DFT results

Within hybrid DFT (HSE06), monoclinic Ca2O(O2) (space group P2/c, No. 13) is found to have a computed VBM–CBM gap of 5.3 eV.

rhombohedral Ba6Cd2As2S5 (space group R-3m, No. 166) was studied in hybrid DFT (HSE06), where its computed VBM–CBM gap equals 1.5 eV.

Within DFT (r2SCAN), SnGe3 (space group P-4m2) is found to have a computed VBM–CBM gap of 0.0 eV.

LiAl2TaW2N6 (space group Cmcm) was studied in DD-RSH-CAM with spin-orbit coupling, where its computed VBM–CBM gap equals 1.1 eV.

triclinic Ba7AgCu8Si16O48 (space group P1, No. 1) was studied in hybrid DFT (HSE06), where its computed VBM–CBM gap equals 1.6 eV.

Within r²SCAN+rVV10, Cu2CdSnSe3S (space group Cm) is found to have a computed VBM–CBM gap of 0.1 eV.

Within hybrid DFT (HSE06), trigonal KZr2N3 (space group P-3m1, No. 164) is found to have a computed VBM–CBM gap of 2.7 eV.

rhombohedral Zn3(IO6)(IO3) (space group R3, No. 146) was studied in hybrid DFT (HSE06), where its computed VBM–CBM gap equals 2.9 eV.

orthorhombic CsTiTaO5 (space group Pnma, No. 62) was studied in hybrid DFT (HSE06), where its computed VBM–CBM gap equals 5.0 eV.

tetragonal Nb5Pb2Te2 (space group I4/mmm, No. 139) was studied in r²SCAN+rVV10, where its computed VBM–CBM gap equals 0.0 eV.

Within r²SCAN+rVV10, orthorhombic In2Se5 (space group P212121, No. 19) is found to have a computed VBM–CBM gap of 1.4 eV.

Within hybrid DFT (HSE06), Cs2Pd3Se4 (space group Fmmm) is found to have a computed VBM–CBM gap of 1.8 eV.

Within hybrid DFT (HSE06), rhombohedral Y2Bi12HfRuO24 (space group R-3, No. 148) is found to have a computed VBM–CBM gap of 2.3 eV.

Within hybrid DFT (HSE06), tetragonal BaLaMgAsO6 (space group P42/mmc, No. 131) is found to have a computed VBM–CBM gap of 4.6 eV.

Within HSE06 with spin-orbit coupling, scheelite-type NaBiMo2O8 (space group I-4, No. 82) is found to have a computed VBM–CBM gap of 3.2 eV.

Within evGW0, tetragonal LiAlSi2As4 (space group I-4, No. 82) is found to have a computed VBM–CBM gap of 2.1 eV.

orthorhombic GeS (space group Pnma, No. 62) was studied in hybrid DFT (HSE06), where its computed VBM–CBM gap equals 1.6 eV. Measurements on it find a band gap of 1.7 eV (approximate value).

Within DFT (r2SCAN), trigonal Hf7N7Te3 (space group P-3, No. 147) is found to have a computed VBM–CBM gap of 0.0 eV.

Within DFT (r2SCAN), tetragonal Ca15AgGe16N32 (space group I-4, No. 82) is found to have a computed VBM–CBM gap of 0.3 eV.

zinc-blende BeSe (space group F-43m, No. 216) was studied in HSE06+D3, where its computed VBM–CBM gap equals 3.4 eV. As measured, it has a band gap of 4.0 eV.

Within hybrid DFT (HSE06), rhombohedral Cd2AlTaO6 (space group R3, No. 146) is found to have a computed VBM–CBM gap of 4.5 eV.

orthorhombic MgSn2O5 (space group Cmcm, No. 63) was studied in hybrid DFT (HSE06), where its computed VBM–CBM gap equals 3.6 eV.

rhombohedral Th7Sc3Pt7Au3Pb7Sn3 (space group R3m, No. 160) (start: r²SCAN) was studied in GW (G0W0 from r²SCAN), where its computed VBM–CBM gap equals 0.5 eV.

triclinic Lu16O23 (space group P1, No. 1) was studied in hybrid DFT (HSE06), where its computed VBM–CBM gap equals 2.1 eV.

Within DFT (r2SCAN), rhombohedral Hf4N3 (space group R3m, No. 160) is found to have a computed VBM–CBM gap of 0.0 eV.

Within hybrid DFT (HSE06), hexagonal LiLa3GeS7 (space group P63, No. 173) is found to have a computed VBM–CBM gap of 2.8 eV. In the lab, LiLa3GeS7 (P63) shows a band gap of 3.02 eV (hexagonal).

Within DD-RSH-CAM, trigonal SiNF (space group P-3m1, No. 164) is found to have a computed VBM–CBM gap of 6.0 eV.

Within r²SCAN+rVV10, V4ZnSb2 (space group I4/mcm) is found to have a computed VBM–CBM gap of 0.0 eV.

orthorhombic CdZn2S3 (space group Cmc21, No. 36) was studied in hybrid DFT (HSE06), where its computed VBM–CBM gap equals 2.9 eV.

Within DFT (r2SCAN), trigonal ZnCo2N2 (space group P-3m1, No. 164) is found to have a computed VBM–CBM gap of 0.0 eV.

triclinic Lu3V7WSiO24 (space group P1, No. 1) was studied in hybrid DFT (HSE06), where its computed VBM–CBM gap equals 2.6 eV.

In3SnTe3I2 (space group P3m1) was studied in hybrid DFT (HSE06), where its computed VBM–CBM gap equals 1.2 eV.